Computed values

LiAuHg4In2S8 in Pm, no. 6; DFT (PBEsol) (remark: doubtful: the cell and its end members may not have kept one structure); energy of mixing from LiHg2InS4 and AuHg2InS4 in the Pmn21 structure: 0.939 meV/atom